Calculated properties

Within DFT-r2SCAN, Hf4GaPb2N2 (0001) (space group P-6m2) is found to have a surface energy of 0.06 J/m2.
Within r2SCAN+rVV10, Tl6W2TeO18 (space group P321) is found to have a net moment of 0.00 μB/atom.
Within r2SCAN+U+rVV10, Cu2PoO4 (space group I4_1/a) is found to have a bulk modulus of 185 GPa.
CuSe2O5 (space group C2/c) was studied in r2SCAN+U+rVV10, where its net moment equals 0.00 μB/atom.